Within MACE-MPA-0 (machine-learned potential), AlIn3N2As2 (P3m1) is found to have a volume of 20.0 Å3/atom.

A neutral H vacancy in NaLiSiH6 (F-43m) (36-atom cell) was studied in r2SCAN, where its mean radial displacement of the defect's first coordination shell (positive outward) equals -0.066 Å and its largest displacement of a host atom equals 0.120 Å.

Within PBE+D3, a (010) slab of Al₃AsSb₂ (Imm2, no. 44) (19.1 Å thick film) is found to have a calculated energy band gap of 0.67 eV.

VWSi₄ (C2/m, no. 12) was studied in r2SCAN, where its formation enthalpy equals -0.35 eV/atom.

Cr₂TiS₄ (C2/m, no. 12) was studied in MACE-MPA-0 (machine-learned potential), where its formation enthalpy equals -0.91 eV/atom.

Within RPBE, dipotassium hexaiodorhenate (K₂ReI₆) (Fm-3m, no. 225) is found to have a largest atomic spin magnetic moment of 2.281 μB.

A (110) slab of fcc elemental iron (9.9 Å thick film) was studied in SevenNet-0 (machine-learned potential), where its specific surface energy equals 1.98 J m⁻². In experiments on Fe (γ, Fm-3m), the mean surface energy is 2.15 J/m² (high temperature, near melting point).

Within PET-MAD-S 1.6 (machine-learned potential), the (010) surface of TiSi (Cmmm) (12.6 Å film) is found to have a specific surface energy of 1.28 J m⁻².

A neutral sulfur-on-tungsten antisite defect in a sheet of ordered Mo₀.₅W₀.₅S₂ (36-atom simulation cell) was studied in r2SCAN, where its electron affinity equals 5.07 eV.

A neutral fluorine monovacancy (site 4 of 4) in MnNi₃F₈ (P2/m, no. 10) (24-atom simulation cell) was studied in PBEsol, where its calculated maximum bandgap in the neighbourhood of the Fermi energy equals 0.405 eV and its calculated energy gap between occupied and unoccupied states equals 0.405 eV.

Within PET-MAD-S 1.6 (machine-learned potential), Cs₃BiAs₂F₁₈ (P-3, no. 147) is found to have a compression modulus of 16 GPa.

Within PBEsol, a (110) slab of gallium monoarsenide (GaAs) (4.0 Å thick film) is found to have an ionization potential of 5.26 eV. Experiment gives it an ionisation energy of 5.4 eV (single crystal, (110) face, cleaved surface, photoelectric yield spectra).

A nanosheet of bismuth trisulfide (Bi₂S₃) was studied in PBEsol, where its ionization potential equals 6.37 eV.

Within PBE, In2PSb (R-3m) is found to have a volume of 25.1 Å3/atom.

Within PET-OMAD-S (machine-learned potential), Ti₂SiO₆ (C2, no. 5) is found to have a volume of 17.6 Å3/atom.

A sheet of Sn2Ge2S3Te (Pm) (2 layers) was studied in HSE06@PBE (remark: doubtful), where its electron affinity equals 4.14 eV.

Within r2SCAN, a neutral B vacancy (next to 2 B, 3 Fe and 4 Ni) in FeNiB2 (Pmn21) (32-atom cell, from the pure elements) (remark: doubtful: it includes the strain energy of another functional's geometry) is found to have an E_form of 0.53 eV.

W₃CrMo₂N₆ (R3, no. 146) was studied in PET-OMat-S (machine-learned potential) (remark: doubtful: the cell and its end members may not have kept one structure), where its WMoN₂–WCrN₂ mixing energy (R3 endmembers as reference) equals 5.150 meV per atom.

Within LDA, a sheet of rhombohedral Bi2Se3 (R-3m) (1 layer) is found to have an ionization potential of 5.94 eV.

Within PBE, a (110) slab of cubic titanium(IV) carbide (9.1 Å thick film) is found to have an electronic density of states near the Fermi level (within about 0.2 eV) of 0.391 states/eV per atom.

A neutral germanium-on-silicon antisite defect (site 1 of 13) in GeSi₁₃ (Cm, no. 8) (42-atom cell, Si-rich growth conditions) was studied in PBE (remark: doubtful: it includes the strain energy of another functional's geometry), where its E_form equals -0.07 eV.

Within MACE-MPA-0 (machine-learned potential), InGa3Sb4 (P-43m) is found to have a polycrystalline longitudinal sound velocity of 3.811 km/s, a vt (polycrystal) of 2.072 km/s and a Debye temperature derived from elastic moduli of 218.2 K.

Within LDA, a substitutional carbon impurity at the nitrogen site (next to 3 Al) in Al₃V₃N₈ (R3, no. 146) (doped with 6.25% carbon) (remark: doubtful: the moment doesn't fit the electron count, so bands are partly filled on this k-mesh) is found to have a net spin magnetic moment per cell of 0.852 μB and a largest atomic spin magnetic moment of 0.207 μB.

Within PBEsol, Be₄ReGa (F-43m, no. 216) is found to have a lattice parameter along the a axis of 6.170 Å.